{"formula": "3R-GaSe", "xc": "r²SCAN+rVV10", "exfoliation energy [meV/Å²]": 15.0}